compound & space group & case & method & remark & result & measured \\
\hline
cubic Ag$_3$TeBr & P2$_1$3 & - & r2SCAN+rVV10 & - & modulus of rigidity (G) 4 GPa; Young modulus 13 GPa & - \\
rhombohedral Mg$_{10}$ZnO$_{11}$HF & R3m & - & DFT-HSE06 & - & theoretical minimum vertical gap between the valence and conduction bands 4.43 eV & - \\
hexagonal Sn$_2$Hf$_2$C & P6$_3$/mmc & (0001) facet & DFT-r2SCAN & on (0001), next to Sn & r2SCAN activation energy for H$_2$ dissociation from the gas phase 0.72 eV; TS energy for H$_2$ bond scission calculated with the r2SCAN meta-GGA 0.72 eV; H$_2$ dissociated-state energy with the fragments next to each other (r2SCAN meta-GGA) 0.01 eV & - \\
CaLa2HfO6 & P21/c & - & DFT-HSE06 & - & theoretical minimum vertical gap between the valence and conduction bands 6.43 eV & - \\
tetragonal AlGeAsO$_6$ & P4$_2$nm & - & DFT-r2SCAN & - & high-frequency dielectric constant ε$_∞$ (r2SCAN) 3.81 & - \\
orthorhombic Ta$_3$AcO$_9$ & Pnma & (101) facet & DFT-r2SCAN & - & specific surface energy 1.10 J/m^2 & - \\
orthorhombic Sc$_2$Ca$_2$O$_5$ & Cmcm & - & derived from the study of a defect (r2SCAN, against HSE06's band edges), and from the study of self-trapping (r2SCAN, with the carrier's self-interaction removed) & - & energy to replace an electron hole with H⁺ -1.58 eV & - \\
MoFe3Pt4 & P4/mmm & - & DFT-r2SCAN & - & ρ 15.24 g/cm^3; E$_{compound}$ − E$_{competing}$ phases 52 meV per atom; E$_{coh}$ per atom 5.58 eV per atom; density of states at the Fermi energy 0.48 per eV per atom & - \\
rhombohedral HfLi$_6$Cs$_2$Te$_6$ & R-3 & - & r2SCAN+rVV10 & - & modulus of rigidity (G) 8 GPa; Young modulus 21 GPa & - \\
tetragonal VMg$_4$S$_5$ & I4/m & - & DFT-HSE06 & - & theoretical minimum vertical gap between the valence and conduction bands 3.10 eV & - \\
PrTaO4 & P21/c & - & DFT-r2SCAN & - & E$_{form}$ -3.46 eV per atom & - \\
orthorhombic AlLiSiO$_4$ & Pnma & (010) facet & DFT-r2SCAN & - & ionisation energy 6.71 eV & - \\
monoclinic Cu$_7$V$_6$Li & C2/m & - & DFT-r2SCAN & - & ρ 7.15 g/cm^3; E$_{compound}$ − E$_{competing}$ phases 38 meV per atom; E$_{coh}$ per atom 4.03 eV per atom; density of states at the Fermi energy 0.56 per eV per atom & - \\
orthorhombic aluminum(III) oxide & Pna2$_1$ & - & DFT-r2SCAN & - & ρ 3.77 g/cm^3; E$_{compound}$ − E$_{competing}$ phases 25 meV per atom; E$_{coh}$ per atom 6.42 eV per atom & density = 3.72 g/cm³ (κ); Al2O3 (phase not stated): cohesive energy = 3076 kJ/mol, or 6.3761 eV per atom (298 K, enthalpy of atomisation at 298.15 K) \\
monoclinic cadmium monouranate & P2$_1$/c & sodium replacing cadmium & the study of a defect (r2SCAN, against HSE06's band edges) & - & ΔH$_f$ of the defect at E$_F$ = E$_{VBM}$ + E$_g$/2 in its most favorable growth limit 0.63 eV & - \\
MgHfO3 & R-3 & - & DFT-r2SCAN & - & mean atomic volume 11.4 Å^3/atom & - \\